Crystal & Symmetry & Case & Theory & Remark & Result & lab value \\
\hline
Zn(OH)₂ & P2₁, No. 4 & - & hybrid DFT (HSE06) & - & calculated minimum direct energy gap 4.33 eV & - \\
CdZnTe2 & R3m & - & r²SCAN+rVV10 & - & atomic volume 31.3 Å^3/atom & - \\
ScHS & P4/nmm & - & HSEsol & - & calculated band gap 0.53 eV & - \\
UTc₂ & Cmcm, No. 63 & - & DFT (r2SCAN) & - & K0 168 GPa & - \\
U9C3P2S4 & P-3m1 & - & DFT (r2SCAN) & the magnetic order is undecided & net magnetization 0.71 μB/atom & - \\
Li₄Lu₃YO₈ & P-4m2, No. 115 & - & DFT (r2SCAN) & - & atomic volume 12.0 Å^3/atom & - \\
NiSe₆I₂ & P-1, No. 2 & - & hybrid DFT (HSE06) & - & calculated minimum direct energy gap 1.56 eV & - \\
Sr2TaN3 & C2/c & - & DFT (r2SCAN) & - & formation energy per atom -1.36 eV per atom & - \\
Cs₂RuCl₄F₂ & I4/mmm, No. 139 & - & r²SCAN+rVV10 & - & current spin polarization along the optimal direction 0.0 %; largest altermagnetic splitting between spin-up and spin-down bands 0.00 eV; mean altermagnetic spin-splitting energy ⟨ΔE⟩ 0.000 eV & - \\
TiNi₂Si₂ & I4/mmm, No. 139 & NM calculation & DFT (r2SCAN) & - & formation energy per atom -0.65 eV per atom & - \\
CaMn₆O₁₀ & C2, No. 5 & - & PBE+U & - & maximum local magnetic moment 4.20 μB; magnetic polarization J 0.87 T; E(lowest non-FM order) − E(FM) -14 meV per magnetic atom & - \\
MgHgTe2 & I-42d & - & r²SCAN+rVV10 & - & calculated minimum direct energy gap 1.26 eV & - \\
Ba₂SnTeO₆ & R-3, No. 148 & - & r²SCANh & - & calculated minimum direct energy gap 2.63 eV; density 6.86 g/cm³; E_hull (compound itself excluded from the hull) 151 meV per atom & - \\
LiFeF₄ & I4₁md, No. 109 & - & r²SCAN+U & - & maximum local magnetic moment 4.03 μB; magnetic polarization J 0.00 T; E(lowest non-FM order) − E(FM) -44 meV per magnetic atom & - \\
K₂SiP₂ & Ibam, No. 72 & - & DFT (r2SCAN) & - & density 2.06 g/cm³; E_coh 3.24 eV per atom & - \\
Pd₆CuPb & P4/mmm, No. 123 & - & DFT (r2SCAN) & - & formation energy per atom -0.15 eV per atom & - \\
Ca2AsH & P-3m1 & - & DFT (PBE) & - & formation energy per atom -0.65 eV per atom & - \\
POCl₃ & Pnma, No. 62 & - & hybrid DFT (HSE06) & - & calculated band gap 6.19 eV & - \\
t-LaVO₄ & - & temperature: 1200 & PET-MAD & - & average linear CTE (300–1200 K, MD with a universal MLIP) 5.3 ppm/°C; thermal expansion anisotropy (max − min over the cell axes) from 300 K to 1200 K in MD with a universal interatomic potential 6.1 ppm/°C & - \\
Na4FeAu3O8 & C2/m & - & r²SCAN+U & - & atomic volume 13.0 Å^3/atom & - \\
MgCdBe₂Te₄ & I-42m, No. 121 & - & hybrid DFT (HSE06) & - & calculated band gap 2.85 eV & - \\
U₂Mn & P6/mmm, No. 191 & - & DFT (r2SCAN) & - & maximum local magnetic moment 3.16 μB; magnetic polarization J 0.42 T; magnitude of the spin polarisation of the Fermi-level density of states 19 %; E(lowest non-FM order) − E(FM) 27.8 meV per magnetic atom & - \\
Zr2IBr3 & Pmn21 & - & hybrid DFT (HSE06) & - & calculated band gap 0.95 eV & - \\
KAlSiO4 & P31c & - & DFT (r2SCAN) & - & formation energy per atom -3.02 eV per atom & KAlSiO4 (kaliophilite): formation enthalpy = -2124.7 kJ/mol (298.15 K) \\